Simulation summary

Q: What does r2SCAN meta-GGA give for Cu in solid solution in OsAl in Pm-3m (chemical-potential range limited by precipitation of the pure elements or by vacancies forming spontaneously, without other compounds as competing phases) (remark: this method missed its lab check; this route is in doubt)?
A: The activation energy for Os-vacancy-mediated diffusion at equilibrium under Os-rich conditions, referenced to the most stable site is 4.28 eV, the equilibrium Ea for Al-vacancy-assisted diffusion from the ground-state site, Os-rich is 6.65 eV, the equilibrium Ea for Os-vacancy-assisted diffusion from the ground-state site, Al-rich is 3.39 eV and the activation energy for Al-vacancy-mediated diffusion at equilibrium under Al-rich conditions, referenced to the most stable site is 9.30 eV.